First-principles data

[GGA-PBEsol] Al₃AsB₄N₆ (R3m), (0001) in-plane biaxial strain of -0.8%: density of states N(E) averaged over approximately EF ± 0.4 eV = 0.064 states/eV per atom, total energy per atom referenced to zero strain = 1.954 meV per atom, average in-plane stress (tensile positive) = -3.775 GPa
[HSE12] InRhU (P6̄2m): net spin moment = 0.8 Bohr magnetons per atom